Computed values

Task: estimate the HSE06 ΔSCF on r2SCAN+rVV10 geometries result for a C atom (bonded to 3 C) of intact adsorbed Sc(MeCp)3 on SiO$_{2}$(101) (α-cristobalite, single SiOH: 4.9 nm⁻²) (θ = 0.61 nm⁻²) (remark: not checked against measurements; partly dissociated, with a bond stretched by over 18%).
Answer: core-level C 1s binding-energy shift (relative to C bonded to 3 C and Sc in gaseous Sc(MeCp)3) -1.09 eV

Q: What does HSE06 ΔSCF on r2SCAN+rVV10 geometries give for a C atom (bonded to 3 H and Si; one of 3 alike) of intact adsorbed SiMe3(OH) on amorphous HfO$_{2}$ with 6.7 OH groups/nm² (θ = 0.84 nm⁻²) (remark: not checked against measurements; one small patch, and a learned potential made the glass)?
A: The core-level C 1s binding-energy shift (relative to C bonded to 3 H and Si in gaseous SiMe3(OH)) is -1.00 eV.

Task: estimate the HSE06 ΔSCF on r2SCAN+rVV10 geometries result for a C atom (in C11H19O2; bonded to 4 C; one of 2 alike) of reacted 2,2,6,6-tetramethyl-3,5-heptanedione (enol) (split into C11H19O2 (on Zr) and H (on O)) on hydroxylated monoclinic ZrO$_{2}$ ($\bar{1}$11) facet with 4.5 μ-OH groups per nm² (θ = 0.56 nm⁻²) (remark: not checked against measurements; other products may be lower).
Answer: core-level C 1s binding-energy shift (relative to C bonded to 4 C in gaseous Hthd, a mean over 2 such atoms) -0.70 eV

Q: What does r2SCAN ΔSCF on r2SCAN+rVV10 geometries give for a C atom (bonded to 3 H and N; C-N 1.47 Å; one of 9 alike) of intact adsorbed Ta(NMe2)5 on bare β-Si$_{3}$N$_{4}$ (0001) surface (θ = 0.67 nm⁻²) (remark: not checked against measurements; the surface is metastable, as it has a lower form; at best metastable, as a reacted form is lower)?
A: The shift of the C 1s binding energy relative to C bonded to 3 H and N in gaseous Ta(NMe2)5 is 0.94 eV, the initial-state part of the C 1s shift (relative to C bonded to 3 H and N in gaseous Ta(NMe2)5) is 1.88 eV and the final-state (screening) part of the C 1s shift (relative to C bonded to 3 H and N in gaseous Ta(NMe2)5) is -0.94 eV.